DFT results

Ga2AlP3 (P3m1), Pb dopant on a Ga site (site 3 of 4), 1 of 12 replaced / GGA-PBEsol (remark: doubtful) / total spin magnetic moment of the cell 0.250 μB / highest spin moment of any atom 0.027 μB
Ge2BiSbTe5 (Cm), (010) surface, 9.2 Å film / GGA-PBEsol / computed bandgap energy 0.00 eV
ordered TiGe0.5Si1.5 (C2) / GGA-PBEsol / lattice constant a 4.818 angstrom / b 8.274 angstrom / lattice constant c 4.907 angstrom / density ρ 4.919 g/cm3 / mean nearest-neighbour (NN) spacing 2.544 angstrom / conventional-cell β 119.3 °
rock-salt lead telluride, (001)-oriented surface, d_slab = 9.6 Å / GGA-PBE (remark: doubtful: it includes the strain energy of another functional's geometry) / E_surf 0.19 J/m²
Bi2TeSe2 (C2/m), free-standing 2D crystal, thickness 1 layer / PBE+D4 / harmonic average of the effective mass of holes over crystal directions 0.389 m_e
zinc tin antimonide (ZnSnSb2) (I-42d), Te dopant on a Sb site, 1 of 16 replaced / r2SCAN meta-GGA (remark: doubtful) / substitution energy -0.06 eV
orthorhombic tantalum(V) nitride, (010)-oriented surface, d_slab = 10.2 Å / HSE06@PBE / computed smallest direct gap 2.587 eV
Re3S4Cl (P-1), free-standing 2D crystal, thickness 1 layer / PBE+D3(BJ) / valence band maximum below the vacuum level 6.78 eV
NbW2 (I4/mmm), neutral antisite W on the Nb sublattice, (001)-oriented, in-plane biaxial strain of -1.6%, supercell size 27 atoms / GGA-PBE / D(E) averaged from about 0.4 eV below to about 0.4 eV above E_F 0.423 states/eV per atom
Y3Al2InN6 (P31m), O substituting for N (next to 1 In and 3 Y), 5.56% O / GGA-PBEsol / lattice constant a 6.184 angstrom / lattice constant c 5.362 angstrom / doped-site bond distance d_avg, averaged over the 4 nearest neighbours 2.193 angstrom / lattice volume change on a per-atom basis 0.096 %
LiGaGe (P63mc) / DFT-LDA (remark: doubtful: it includes the strain energy of another functional's geometry) / heat of formation -0.32 eV atom⁻¹
ordered Al0.25Ga0.75P (P-43m) / DFT-LDA / volume 19.8 Å³ per atom
PdAuSn8, (010)-oriented slab, ~12 Å thick, indexed on the ordered crystal's axes, outermost Sn replaced by In / GGA-PBEsol / work function φ 4.06 eV
calcium chloride (CaCl2) (Fm-3m), (111)-oriented surface, d_slab = 11.5 Å / PW91 / electron affinity (EA) 2.29 eV
HfNb2CN2 (Imm2) / PET-OMat-S (machine-learned potential) / lowest Γ-point phonon frequency excluding acoustic modes (imaginary reported as negative) 107.3 cm-1
HfSe (P-6m2), (11-20)-oriented surface, d_slab = 7.0 Å / DFT-LDA (remark: doubtful: it includes the strain energy of another functional's geometry) / E_surf 1.74 J/m²
Ag5Al (P2/m) / DFT-LDA (remark: doubtful: it includes the strain energy of another functional's geometry) / heat of formation -0.01 eV atom⁻¹
Ta2O5 (Cmmm), Nb substituting for Ta, 1 in 8 / SevenNet-0+D3(BJ) (machine-learned potential) / substitution energy 1.23 eV
InGaSe2 (P3m1), sheet, 1 layer / HSE06 hybrid DFT / computed smallest direct gap 2.572 eV
TaVO5 (Pnma), W dopant on a vanadium site, 1 of 4 replaced / WC (remark: doubtful: it includes the strain energy of another functional's geometry) / substitution energy 1.61 eV
AuInAsCl (Pmn21), (100) surface, 8.1 Å film / SevenNet-l3i5 (machine-learned potential) / E_surf 0.05 J/m²
zinc-blende Si0.5Ge0.5, (110)-oriented surface, hydrogen-terminated film, 7.9 Å thick / r2SCAN meta-GGA / electron affinity (EA) 3.24 eV
SiGe2N4 (P21/m), (010)-oriented surface, d_slab = 7.6 Å / GGA-PBEsol / electron affinity (EA) 4.90 eV
Sn2Ge2S7Se (P3m1) / PET-OMAD-S+D3(BJ) (machine-learned potential) / heat of formation -0.45 eV atom⁻¹